DFT results

[DFT (r2SCAN)] K2PdS2 (Pbam): theoretical minimum direct band gap = 1.775 eV
[r2SCAN+SOC] Sc3Au2Al2Zn2 (Cm): mean atomic volume = 17.9 A^3/atom
[DFT (r2SCAN)] Sr2SnO4 (No. 138), (001) in-plane biaxial strain of +3.6%, no out-of-plane cell relaxation: average electron effective mass = 0.40 mₑ
[DFT (LDA)] NiCo5Ge3 (No. 193), P = 6 GPa: magnetization M = 0.07 Bohr magnetons per atom
[DFT (PBEsol)] Cu7Sn3 (No. 12), -1.5% axial strain in the [001] direction: mean density of states in a window of roughly ±0.2 eV centred on EF = 0.315 states/eV per atom
[DFT (PBEsol)] LaFe2Si (No. 194): enthalpy of formation = -0.37 eV/atom
[PET-OMAD-S (machine-learned potential)] YScTe4 (No. 12): Hill-averaged shear modulus GH = 25.55 GPa, isotropic Young's modulus in the Voigt–Reuss–Hill (VRH) scheme = 65.56 GPa, maximum phonon frequency at Γ (simulation cell) = 207.8 cm-1, configurational energy (C2/c ordering taken as zero) = -2.212 meV/atom, VRH Poisson's ratio = 0.283, polycrystalline P-wave velocity = 3.617 km/s
[DFT (PBEsol)] Y2C3 (No. 220), P = 4 GPa: mean atomic volume = 13.1 A^3/atom
[optPBE-vdW] V3MnGa2C2 (No. 164), 0% unlike-species pairs, P-3m1 ordering (remark: doubtful: it includes the strain energy of another functional's geometry): enthalpy of formation = -0.46 eV/atom
[PET-OMat-S (machine-learned potential)] MgCdBeSnS4 (No. 82): enthalpy of formation = -0.78 eV/atom
[PET-MAD-S 1.6 (machine-learned potential)] CaAu4Bi2 (No. 166): mean atomic volume = 24.5 A^3/atom
[r2SCAN+D3(BJ)] C12H10Cl2CdN2O4 (P-1) (remark: doubtful): average electron effective mass = 5.81 mₑ
[PET-OMat-S (machine-learned potential)] Rh4Co6NiRu (No. 2): mean atomic volume = 12.3 A^3/atom
[mBEEF] Pt10FeNi (No. 10) (remark: not the ground state; doubtful: it includes the strain energy of another functional's geometry): enthalpy of formation = -0.09 eV/atom
[DFT (LDA)] C5RuSe5 (No. 15): reciprocal of the direction-averaged inverse hole effective mass = 1.057 mₑ
[DFT (PBEsol)] Mo2Cu3 (No. 129): mean atomic volume = 13.0 A^3/atom